Calculated properties

crystal	symmetry	system	functional	remark	axial hyperfine parameter b of ⁹¹Zr (defined by A∥ = a + 2b) [MHz]
monoclinic zirconia	P2$_{1}$/c, No. 14	(Sr$_{Zr}$–Si$_{Zr}$) defect complex, charge -1, spin 1/2, about C1 symmetry, nucleus: Zr with 7 O at 2.08 to 2.27 Å, 2.27 Å from the atom with the most spin	DD-PBE0 on HSE06 geometries	this charge is never the stable one; the isotropic part lacks core polarization	-0.37